{"formula": "aqueous-phase acidic hydrolysis of the silicon–nitrogen bond by H3O⁺ in silicon nitride modeled as the Si(NH2)2(OH)-NHSiH3 cluster", "case": "no further explicit waters, etchant at 1 mol/L, associative path", "xc": "LC-ωPBE-D3(BJ)/SMD//B3LYP-D4", "remark": "this method missed its lab check; the change with temperature is unreliable; probably overstates the barrier, as another protonated group would leave first; with so few waters the separated reactants lie too high, so the etchant seems too reactive; ωB97M-V's Si-N barriers are far below those from measured etch rates", "log₁₀(k_TST/s⁻¹) per bond (80 °C, [etchant] = 1 M)": -5.3, "log₁₀(k_TST/s⁻¹) per bond (160 °C, [etchant] = 1 M)": -2.0}
{"formula": "the aqueous cleavage of the Si-O bond of Si(OSiH3)(OH)2-OSiH3 (a cluster model of SiO2) by HF", "case": "2 further explicit waters, etchant at 1 mol/L, associative path", "xc": "DLPNO-CCSD(T)/CBS//B3LYP-D4 plus ωB97M-V/SMD solvation", "remark": "this method missed its lab check; the change with temperature is unreliable", "log₁₀(k_TST/s⁻¹) per bond (80 °C, [etchant] = 1 M)": -0.4}
{"formula": "the aqueous cleavage of the Si-N bond of Si(NH2)3-NH2 (a cluster model of silicon nitride) by acid hydrolysis with H3O⁺", "case": "3 further explicit waters, etchant at 1 mol/L, associative path", "xc": "r2SCAN-D4/SMD//B3LYP-D4", "remark": "this method missed its lab check; the change with temperature is unreliable; ωB97M-V's Si-N barriers are far below those from measured etch rates", "log₁₀(k_TST/s⁻¹) per bond (80 °C, [etchant] = 1 M)": 6.9, "log₁₀(k_TST/s⁻¹) per bond (160 °C, [etchant] = 1 M)": 8.3}
{"formula": "hydrolysis of the Si–C bond of Si(OSiH3)(OH)2-CH3 (a low-k organosilicate cluster model) in aqueous solution", "case": "+3 explicit H2O, pure H2O, associative", "xc": "DLPNO-CCSD(T)/CBS//B3LYP-D4 plus ωB97M-V/SMD solvation", "remark": "this method missed its lab check; the change with temperature is unreliable; a lower path may exist", "log10 of the Eyring rate constant per bond (s⁻¹) in pure water at 80 °C": -19.9, "log10 of the Eyring rate constant per bond (s⁻¹) in pure water at 160 °C": -15.6}
{"formula": "the aqueous cleavage of the Si-Si bond of Si(OH)3-SiH3 (a cluster model of silicon) by HF2⁻", "case": "6 further explicit waters, etchant at 1 mol/L, associative path", "xc": "PBE0-D3(BJ)/SMD//B3LYP-D4", "remark": "this method missed its lab check; the change with temperature is unreliable", "log₁₀(k_TST/s⁻¹) per bond (80 °C, [etchant] = 1 M)": 2.2}
{"formula": "the aqueous cleavage of the Si-O bond of Si(CH3)2(OH)-OSiH3 (a cluster model of a low-k organosilicate) by water (helped by H3PO4)", "case": "3 further explicit waters, etchant at 1 mol/L, associative path", "xc": "ωB97M-V/C-PCM//B3LYP-D4", "remark": "this method missed its lab check; the change with temperature is unreliable", "log₁₀(k_TST/s⁻¹) per bond (80 °C, [etchant] = 1 M)": -4.7, "log₁₀(k_TST/s⁻¹) per bond (160 °C, [etchant] = 1 M)": -3.5}
{"formula": "the aqueous cleavage of the Si-Si bond of SiH(OH)-SiH2 in the ring SiH(OH)(SiH2)3 (a cluster model of amorphous silicon) by HF2⁻", "case": "3 further explicit waters, etchant at 1 mol/L, associative path", "xc": "DLPNO-CCSD(T)/CBS//B3LYP-D4 plus ωB97M-V/SMD solvation", "remark": "this method missed its lab check; the change with temperature is unreliable", "log₁₀(k_TST/s⁻¹) per bond (80 °C, [etchant] = 1 M)": 3.7}
{"formula": "the aqueous cleavage of the Si-N bond of Si(OSiH3)2(OH)-NHSiH3 (a cluster model of silicon oxynitride) by H3PO4", "case": "3 further explicit waters, etchant at 1 mol/L, associative path", "xc": "PBE0-D3(BJ)/SMD//B3LYP-D4", "remark": "this method missed its lab check; the change with temperature is unreliable; ωB97M-V's Si-N barriers are far below those from measured etch rates", "log₁₀(k_TST/s⁻¹) per bond (80 °C, [etchant] = 1 M)": 5.1, "log₁₀(k_TST/s⁻¹) per bond (160 °C, [etchant] = 1 M)": 4.6}
{"formula": "Si-O hydrolysis by H2O (aqueous, HSQ cluster model SiH2(OSiH3)-OSiH3)", "case": "+3 explicit H2O, pure H2O, associative", "xc": "PBE0-D3(BJ)/SMD//B3LYP-D4", "remark": "this method missed its lab check; the change with temperature is unreliable", "log10 of the Eyring rate constant per bond (s⁻¹) in pure water at 80 °C": 1.2, "log10 of the Eyring rate constant per bond (s⁻¹) in pure water at 160 °C": 1.8}
{"formula": "aqueous cleavage of the Si-N bond of Si(OSi(OH)3)(OH)2-NHSiH3 (a cluster model of nitride with silica on it) by OH⁻", "case": "explicit solvation by 3 further H2O, 1 mol dm⁻³ etchant, by an associative mechanism", "xc": "LC-ωPBE-D3(BJ)/SMD//B3LYP-D4", "remark": "this method missed its lab check; the change with temperature is unreliable; ωB97M-V's Si-N barriers are far below those from measured etch rates", "log₁₀(k_TST/s⁻¹) per bond (80 °C, [etchant] = 1 M)": 3.7}
{"formula": "HF attack on a ZrF3-OZr(OH)3 cluster representing ZrO2 with Zr–O bond rupture in aqueous medium", "case": "microsolvated by 3 extra waters, 1 mol/L etchant, metal binds the entering ligand first", "xc": "ωB97M-V/C-PCM//B3LYP-D4", "remark": "this method missed its lab check; the change with temperature is unreliable; another path, with a much lower barrier, may be taken instead; the metal has fewer neighbors than in many solids, so may react far more easily than its film; the metal may hold too few waters; ωB97M-V's barriers on metals are below measured ones; forms with a further bridge, which can be much lower, were left out", "log₁₀(k_TST/s⁻¹) per bond (80 °C, [etchant] = 1 M)": 3.0}
{"formula": "NH3-facilitated water attack on cluster-modeled SiO2 (SiF3-OSiH3) with Si-O bond rupture in an aqueous medium", "case": "explicit solvation by 3 further H2O, 1 mol dm⁻³ etchant, by an associative mechanism", "xc": "PBE0-D3(BJ)/SMD//B3LYP-D4", "remark": "this method missed its lab check; the change with temperature is unreliable", "log₁₀(k_TST/s⁻¹) per bond (80 °C, [etchant] = 1 M)": 4.0}
{"formula": "the aqueous cleavage of the Si-H bond of SiH(SiH3)2-H (a cluster model of silicon) by water", "case": "no further explicit waters, etchant at 1 mol/L, direct path with no adduct", "xc": "ωB97M-V/C-PCM//B3LYP-D4", "remark": "this method missed its lab check; the change with temperature is unreliable", "log10 of the Eyring rate constant per bond (s⁻¹) in pure water at 80 °C": -14.2, "log10 of the Eyring rate constant per bond (s⁻¹) in pure water at 160 °C": -10.0}
{"formula": "acid hydrolysis of the Si–O bond in the SiO2 cluster model Si(OH)2F-OSiH3 by aqueous H3O⁺", "case": "1 further explicit water, etchant at 1 mol/L, associative path", "xc": "LC-ωPBE-D3(BJ)/SMD//B3LYP-D4", "remark": "this method missed its lab check; the change with temperature is unreliable; a structure keeps a stray imaginary mode; with so few waters the separated reactants lie too high, so the etchant seems too reactive", "log₁₀(k_TST/s⁻¹) per bond (80 °C, [etchant] = 1 M)": -0.9, "log₁₀(k_TST/s⁻¹) per bond (160 °C, [etchant] = 1 M)": 0.2}
{"formula": "Si-Si oxidation in the Si(OH)3-SiH3 silicon cluster model by H2O2(aq)", "case": "3 additional explicit water molecules, 1 M etchant, stepwise oxidation", "xc": "ωB97M-V/C-PCM//B3LYP-D4", "remark": "this method missed its lab check; the change with temperature is unreliable", "log₁₀(k_TST/s⁻¹) per bond (80 °C, [etchant] = 1 M)": -3.6}
{"formula": "aqueous Ge–H oxidation of GeH3-H with HO2⁻ as the oxidizing agent", "case": "one-step oxidation, [etchant] = 1 M, 3 extra explicit H2O", "xc": "PBE0-D3(BJ)/SMD//B3LYP-D4", "remark": "this method missed its lab check; the change with temperature is unreliable; ωB97M-V's barriers for Ge and SiGe are far above those from measured etch rates", "log₁₀(k_TST/s⁻¹) per bond (80 °C, [etchant] = 1 M)": -5.2}